Simulation summary

[LDA] (100) MnCoAs2 surface (Pmn21, #31), 3.4 Å thick film: vacuum work function = 5.04 eV